Simulation summary

Calculations on SnZnS2 (space group P3m1) with r²SCAN+D3(BJ) yield a compression modulus of 33 GPa.
With PET-OMat-S+D3(BJ) (machine-learned potential), we obtain for ordered Zn0.4Hg0.6Te (space group I-4m2) (lattice fixed to that of Cd2Hg3Te5) a compression modulus of 26 GPa.
Calculations on Au2Ga (space group Fm-3m) with r2SCAN meta-GGA yield a compression modulus of 113 GPa.
Calculations on Fr4CuBr3 (space group Cmmm) with PET-MAD-S 1.6+D3(BJ) (machine-learned potential) (remark: doubtful: it relaxed to a cell whose proportions differ from the given one's by over 8%) yield a compression modulus of 13 GPa.
With PET-OMat-S (machine-learned potential), we obtain for Zr2Ru3CoSi2Ge (space group Amm2) a compression modulus of 188 GPa.
With DFT (PBEsol), we obtain for V5WRu4 (space group P4/mmm) a compression modulus of 273 GPa.
Calculations on CaNb2Se6 (space group C2/m) with r2SCAN meta-GGA yield a compression modulus of 39 GPa.
With r2SCAN meta-GGA, we obtain for ThOF2 (space group Pmmn) (remark: doubtful: the cell is unstable against strain in DFT) a compression modulus of 168 GPa.
With DFT (PBEsol), we obtain for CeNiSi (space group P63/mmc) a compression modulus of 113 GPa.
Calculations on LiC2S2 (space group C2/m) with DFT (PBEsol) yield a compression modulus of 19 GPa.
With DFT (PBEsol), we obtain for BaGaO3 (space group Pm-3m) a compression modulus of 140 GPa.
Calculations on Ti6Ga2Se (space group Fm-3m) with HSE06 hybrid DFT yield a compression modulus of 116 GPa.
Calculations on Sr2AsBr (space group R-3m) (lattice fixed to that of Sr2AsCl) with SevenNet-l3i5 (machine-learned potential) yield a compression modulus of 38 GPa.
With HSEsol, we obtain for Cu3Au-type Sc3In a compression modulus of 69 GPa.
With PET-OMat-S (machine-learned potential), we obtain for RuNi2Pt2Pd (space group I4mm) a compression modulus of 219 GPa.
Calculations on Nb2Ti3Mo4 (space group P-3m1) with DFT (PBEsol) yield a compression modulus of 190 GPa.
With PET-OMat-S (machine-learned potential), we obtain for SrMg2Au2Al2 (space group R-3m) a compression modulus of 51 GPa.
Calculations on magnesium metasilicate post-perovskite (space group Cmcm) with SevenNet-0 (machine-learned potential) yield a compression modulus of 121 GPa. Experiment gives it a bulk modulus of 248 GPa (post-perovskite, zero-pressure value from equation-of-state fit to high-pressure data, laser-heated diamond anvil cell).
With HSE06 hybrid DFT, we obtain for Pt5Au (space group P4/mmm) a compression modulus of 244 GPa.
With DFT (PBEsol), we obtain for palladium diphosphide (space group Pa-3) (lattice fixed to that of NiP2) a compression modulus of 332 GPa.
Calculations on Pb6SiGeO2 (space group P4/mmm) (lattice fixed to that of Ca6SiGeO2) with DFT (PBEsol) yield a compression modulus of 124 GPa.
With SevenNet-l3i5 (machine-learned potential), we obtain for W3VN4 (space group Fmm2) a compression modulus of 340 GPa.
Calculations on C6H18Si2Po (space group C2/c) with rVV10 yield a compression modulus of 10 GPa.
Calculations on Cd7Cu (space group Fmmm) (on the lattice of Ag7Cu) with DFT (PBEsol) yield a compression modulus of 174 GPa.